- monoclinic (P21/c) HfO2 with La on 12.5% of the cation sites and compensating vacancies on 3.12% of the O sites, with the dopants clustered on neighbouring sites, Hf28La4O62 cell at its equilibrium lattice parameters: LDA mean static k value at fixed strain 19.9, lowest principal clamped static permittivity ε^S 17.1, ε2^S (static, ε1^S ≤ ε2^S ≤ ε3^S, principal values) 21.1, maximum principal value of the clamped static dielectric tensor (constant strain) 21.4
- gas-phase reaction CoCp(CO)2 + Si(CH3)(OSiH3)3 → Co(CH3)(CO)2 + Si(OSiH3)3(cyclo[CHCHCHCHCH]), second reactant: a molecular model of a methyl; surface modeled: a low-k organosilicate: ωB97X-D3(BJ) d(Co-C) for the reacting bond of reactant 1 2.06 Å, Mayer bond order (MBO) of the reactive Co–C bond in the first reactant 2.08, atomic charge of Co in the first reactant from Hirshfeld population analysis 0.00 e, bond distance d(Si–C) (reactant 2, reacting bond) 1.84 Å, Mayer bond index for the Si-C bond that reacts in the second reactant 1.22, second reactant's Hirshfeld charge on the reaction-site silicon atom 0.57 e
- gas-phase ion-pair formation e⁻ + Ti(NCO)(OMe)3 → Ti(NCO)(OMe)2⁺ + OCH3⁻ + e⁻: ωB97M-V//ωB97X-D3(BJ) (remark: not checked against measurements) Eth (thermochemical, 0 K) 9.76 eV
- the reaction SiHOC(CH3)(CHC(CH3)(O))* → SiOC(CH3)(CHC(CH3)(O))* + H* on Ir(111): optB88-vdW//rev-vdW-DF2 (remark: not checked against measurements) reaction energy for separately adsorbed reactants and products 0.07 eV
- α-cristobalite SiO2(101) with 4.9 single silanols per nm², band of the bend of OH bonded to Hf (2 modes per cell) at the reacting site after the step Hf-O-H* + SiH3(NiPr2) → Hf-O-SiH3* + HNiPr2 (earlier: HfCl4 binds at O-H and loses Cl as HCl, then H2O replaces the grafted group's Cl with OH, releasing HCl (three times)), 1.6 nm² cell: rev-vdW-DF2 (remark: such values missed their lab check in r2SCAN+rVV10; the product may have lower forms; less sure, as it couples to atoms that were held) intensity-weighted mean harmonic frequency 629 cm⁻¹
- cubic CoSi2 (cobalt disilicide) (Fm-3m, #225), vacancy-mediated silver diffusion, substituting for Co, as a complex with a vacant Co site: r2SCAN (remark: not checked against measurements; an upper bound; activation energies built on it missed their lab check) barrier to long-range 3D migration 2.27 eV, maximum saddle-point energy of the dopant-moving jumps, with the lowest dopant–vacancy pair as zero 1.64 eV
- alpha-aluminium oxide, Cl_O-N_O, C1 geometry, q = 0: RPBE at r2SCAN's lattice mean separation of the defect's nitrogen atom from 3 neighbouring aluminum atoms 1.849 Å
- SiH2F2 on Mo(110): detailed balance with unit sticking on r2SCAN+rVV10//rev-vdW-DF2 (remark: the same calculation in rev-vdW-DF2 missed its lab check on binding energies; some starts fell apart, so it may be short-lived) common logarithm of the desorption rate coefficient k_des in s⁻¹ at 200 °C -9.1, common logarithm of the desorption rate coefficient k_des in s⁻¹ at 300 °C -4.6, common logarithm of the desorption rate coefficient k_des in s⁻¹ at 400 °C -1.5
- initially bare bixbyite In2O3(111), after adsorbing 10.1 HBr per nm², removal of one surface atom as InBr3(g), 1.78 nm² cell: HSE06//r2SCAN+rVV10 (remark: not checked against measurements; a rebuilt layer, which a real surface needn't reach; an upper bound) ΔE_rem (minimum over sites found, any ligands supplied by the surface) 0.48 eV
- substrate-free Hf0.5Zr0.5O2 film with a thickness of 7 cation layers, cut parallel to the (110) plane of the polar Pca21 crystal, bare faces, alternately stacked Hf and Zr planes, polar direction parallel to c: HSE06 on r2SCAN+rVV10 geometries (remark: not checked against measurements) γ_surf (mean of both faces) 1.68 J/m², energy with respect to the bulk monoclinic (P21/c) phase 618.5 meV per cation, bulk energy difference ΔE, parent phase minus monoclinic (P21/c) phase 67.1 meV per cation, size of the vacuum-level shift from one face to the other 0.15 eV
- MnP-type platinum monogermanide, r2SCAN cell and atomic positions, with c > a > b: HSE06 ballistic conductance per unit area across the (111) plane 0.433 ×10¹⁵ S/m²
- TiN(001)/P4mm-BaTiO3(001)/TiN(001) capacitor under short-circuit boundary conditions, 17 cation planes thick, ending in BaO, rock-salt TiN strained to fit the film, abrupt single-domain model: LDA on r2SCAN+rVV10 geometries (remark: the same calculation in HSE06 missed its lab check; the electrode is strained by up to 6.1%; carriers spilled into the film in r2SCAN+rVV10, so barriers and fields reflect a pinned band edge, not the interface) electron Schottky barrier height with polarization pointing away from the interface -0.50 eV, Φn (P pointing toward the interface) -0.02 eV, p-type SBH (polarization away from the interface) 2.28 eV, Schottky barrier for holes ΦBp (P toward the contact) 1.80 eV
- self-trapped holes (a peroxide at charge +2) in amorphous In-Ga oxide (In:Ga = 3:1), on atoms within a few Å of an O site at the top of the valence band, originally bonded to In at 2.01 Å, In at 2.09 Å, In at 2.11 Å: DD-PBE0 (remark: a learned potential made the glass; not checked against measurements, and a related check on crystals missed; one site in one model) (+2/0) CTL below the CBM 1.47 eV, (+2/0) CTL above the VBM 1.54 eV
- atomic P adsorbate/Rh(111) system: rev-vdW-DF2 nearest surface Rh distance from adsorbate P 2.25 Å
- β-Si3N4(0001) surface with 6.0 OH/nm² and 6.0 NH/nm², ordered monolayer of the aminosilane C8H21NSi (O-H* + R-SiMe2(NMe2) → O-SiMe2R* + HNMe2, R = butyl), 2 molecules/nm², 1 per cell: rev-vdW-DF2 (remark: this kind of calculation missed its lab check; such changes were mostly too negative) work function shift relative to the uncoated surface, from the vacuum potential step in the absence of band bending -1.11 eV
- CH3NCH2 on Cu(111): detailed balance with unit sticking on rev-vdW-DF2 (remark: this method missed its lab check on binding energies) common logarithm of the desorption rate coefficient k_des in s⁻¹ at 200 °C 8.9, common logarithm of the desorption rate coefficient k_des in s⁻¹ at 300 °C 10.2, common logarithm of the desorption rate coefficient k_des in s⁻¹ at 400 °C 11.0
- the transition state of the gas-phase protolysis TiF4 + HN(CH3)2 → Ti(N(CH3)2)F3 + HF, singlet path: ωB97X-D3(BJ) unsigned imaginary frequency νi 48 cm⁻¹, Hirshfeld fragment charge (first reactant) -0.20 e
- SiH3SiH2SiH2* dissociation into SiH2SiH2* and SiH3* on the Co/Si-terminated CoSi(100) surface: rev-vdW-DF2 breaking Si–Si bond length in the transition state 3.63 Å, rigid-slab imaginary frequency at the first-order saddle point, given as a positive number 68 cm⁻¹, net QTAIM charge on the adsorbate in the transition state 0.22 e, ZPE(TS) − ZPE(reactant state) -0.02 eV
- bare W(110) slab, inhibitor layer of trimethoxy(phenyl)silane (bound by SiPh(OMe)3 → SiC9H13O3* + ½ H2), supercell area of 1.48 nm²: rev-vdW-DF2//r2SCAN+rVV10 (remark: r2SCAN+rVV10 missed its lab check on layers' densities and losses) reaction energy per added molecule from 0 to 0.7 per nm² -3.36 eV
- gaseous CrS2, name: chromium disulfide: CCSD(T)//ωB97X-D3(BJ) (remark: not checked against measurements; spin-contaminated) EA_vert 3.23 eV
- free-standing (110) slab of monoclinic (P21/c) ZrO2 with 6 cation layers, without adsorbed species: one-shot HSE06 on r2SCAN+rVV10 orbitals and geometries (remark: this method missed its lab check; the k-mesh can miss a band edge) IE from the bulk valence band edge (two-face mean) 6.79 eV
- SiBr3Cl(ads) on the mixed Mo–Si termination of tetragonal MoSi2(110): detailed balance with unit sticking on optB88-vdW//rev-vdW-DF2 (remark: the same calculation in rev-vdW-DF2 missed its lab check on binding energies) common logarithm of the desorption rate coefficient k_des in s⁻¹ at 200 °C -9.2, common logarithm of the desorption rate coefficient k_des in s⁻¹ at 300 °C -4.7, common logarithm of the desorption rate coefficient k_des in s⁻¹ at 400 °C -1.6
- cubic Ge (germanium) (Fd-3m, #227), stretched along [111], otherwise unconstrained: HSE06 on r2SCAN geometries (remark: the same calculation in r2SCAN missed its lab check; a rough estimate, from a coarse k-mesh) theoretical tensile strength (estimated at the strain of the r2SCAN stress peak) 15.1 GPa
- N on O's site in amorphous In-Ga-Zn oxide (In:Ga:Zn = 2:3:1), at an O site originally bonded to Ga at 1.81 Å, Ga at 1.87 Å, In at 2.25 Å: HISS (remark: a learned potential made the glass; not checked against measurements, and a related check on crystals missed; one site in one model) (+1/−1) CTL below the CBM 1.59 eV, (+1/−1) CTL above the VBM 1.98 eV
- gas-phase dissociative ionization e⁻ + Ru(acac)(CO) → Ru(CO) + acac⁺ (rearranged) + 2 e⁻, acac: acetylacetonato: PBE0-D3(BJ)//ωB97X-D3(BJ) (remark: not checked against measurements) Eth (thermochemical, 0 K) 12.13 eV
- gas-phase dissociative electron attachment e⁻ + B(allyl)Cl2 → BCl2 + allyl⁻: r2SCAN-D4//ωB97X-D3(BJ) (remark: not checked against measurements) Eth (thermochemical, 0 K) 3.03 eV
- elementary step Al(CH3)3Cl* + * → Al(CH3)2Cl* + CH3* on Co(0001): harmonic transition-state theory on RPBE//rev-vdW-DF2 (remark: a bond is so stretched that an adsorbate may be little more than its pieces; a reactant or product has no intact minimum) log10(kf/s⁻¹) at 200 °C 12.3, log10(kf/s⁻¹) at 300 °C 12.3, log10(kf/s⁻¹) at 400 °C 12.3
- the gas-phase ion-pair formation e⁻ + WF(OH) → W(OH)⁺ + F⁻ + e⁻: B2GP-PLYP-D3(BJ)//ωB97X-D3(BJ) (remark: not checked against measurements; a ground state's spin is unsure) Eth (thermochemical, 0 K) 10.42 eV
- zinc-blende silicon carbide, K_Si center: r2SCAN (remark: the spin is unsure) number of singly occupied orbitals in the 0 charge state 3, number of singly occupied orbitals in the -1 charge state 2, on-site magnetic moment of K in the 0 charge state, integrated over the PAW sphere 0.24 Bohr magnetons, on-site magnetic moment of K in the -1 charge state, integrated over the PAW sphere 0.19 Bohr magnetons
- P42/nmc tetragonal ZrO2 containing 9.38% yttrium and 9.38% vanadium on the metal sites, unstressed, disorder represented by a single Zr26Y3V3O64 quasirandom cell: r2SCAN (remark: the same calculation in r2SCAN+rVV10 missed its lab check) mean static k value at fixed strain 38.7, lowest principal clamped static permittivity ε^S 24.4, ε2^S (static, ε1^S ≤ ε2^S ≤ ε3^S, principal values) 40.5, maximum principal value of the clamped static dielectric tensor (constant strain) 51.1
- surface step HCl* + O* → OH* + Cl* over Al-terminated Al3Ti(110): harmonic transition-state theory on optB88-vdW//rev-vdW-DF2 (remark: the same calculation in rev-vdW-DF2 missed its lab check on barriers; a lower minimum lies just before the saddle; no saddle was found on the path) log10 of the forward rate constant in s⁻¹ at 200 °C, per site at unit coverages 13.0, log10 of the forward rate constant in s⁻¹ at 300 °C, per site at unit coverages 13.1, log10 of the forward rate constant in s⁻¹ at 400 °C, per site at unit coverages 13.0
- an adatom of H on free-standing monolayer 1T-PtS2: r2SCAN+rVV10 (remark: not checked against measurements) binding energy of the free neutral atom to the sheet (positive if bound) 1.55 eV